Formula; Case; Method; Remark; Ionization potential (IP) [eV]
TiZr2S6; sheet; PBEsol; -; 6.15
GaNaI₄; two-dimensional (2D) nanosheet, at the lattice parameters of NaAlI₄; PBE; -; 6.04
PtAsF; two-dimensional (2D) nanosheet, uniaxial ΔL/L0 = +3% along the in-plane direction orthogonal to a shortest lattice vector; r²SCAN; doubtful; 6.27
ScSb₃Se₂Te₄; two-dimensional (2D) nanosheet; LDA; doubtful; 5.11
ordered AlSe₀.₅S₀.₅; two-dimensional (2D) nanosheet; PBE+D3(BJ); doubtful; 6.08
tungsten disulphide; two-dimensional (2D) nanosheet; HSE06; -; 6.21
ordered Sn₀.₅Ge₀.₅O₂; two-dimensional (2D) nanosheet; PBE; -; 8.42
CdTeMoO₆; two-dimensional (2D) nanosheet; r²SCAN; -; 8.33
hafnium disulphide; two-dimensional (2D) nanosheet, both in-plane lattice constants changed by +1.5%; PBEsol; -; 6.35
SnGeSSe; two-dimensional (2D) nanosheet; HSE06@PBE; -; 4.80
ordered InSe₀.₅S₀.₅; two-dimensional (2D) nanosheet, uniaxial ΔL/L0 = +4% along the in-plane direction orthogonal to a shortest lattice vector; PBE0@PBE; -; 6.89
SnMgO2; sheet, on the lattice of SnCdO2; PBEsol; doubtful; 4.25
PtSn₂SSe₅; two-dimensional (2D) nanosheet; PBE0@PBE; doubtful; 6.57
SnHgCl₄; two-dimensional (2D) nanosheet; PBEsol; -; 6.88
ordered W₀.₅Mo₀.₅S₂; two-dimensional (2D) nanosheet, both in-plane lattice constants changed by -1.5%; RPBE; -; 5.60
SbNbC2; sheet; HSEsol; doubtful; 6.34